{"formula": "Li₅NCl₂", "sg": "R3̄m", "xc": "r2SCAN", "remark": "without LO-TO splitting", "maximum zone-center phonon frequency (no LO-TO splitting) [cm^-1]": 666}
{"formula": "Ge₃Te₄", "sg": "R3̄m", "xc": "HSE06+D3", "density [g/cm^3]": 6.80, "energy above the lowest-energy combination of other phases [meV/atom]": 18}
{"formula": "chalcopyrite GaCuS₂", "xc": "B3LYP", "low-frequency dielectric constant": 9.3, "experiment": "static permittivity 7.6"}
{"formula": "Ta₆CoC₃S₆", "sg": "C2/m", "xc": "r2SCAN", "cell volume per atom [Å³/atom]": 15.0}
{"formula": "KDyCu6O8", "sg": "Pm-3", "xc": "r²SCAN+U", "density [g/cm^3]": 6.66, "energy above the lowest-energy combination of other phases [meV/atom]": 61}
{"formula": "(201) InMnLaO₅ surface", "sg": "Pbam", "xc": "r²SCAN+U", "surface formation energy [J m-2]": 1.13}
{"formula": "AuAg₃S₂", "sg": "R3̄m", "xc": "r2SCAN", "density [g/cm^3]": 6.35, "energy above the lowest-energy combination of other phases [meV/atom]": 42, "E_coh [eV atom⁻¹]": 3.08, "experiment": "AuAg3S2 (uytenbogaardtite, R-3c): density 8.45 g/cm³ (calculated from cell, X-ray)"}
{"formula": "SnZn₂SiP₄", "sg": "I4̄", "xc": "r2SCAN", "rigidity modulus [GPa]": 50, "elastic modulus (E) [GPa]": 125}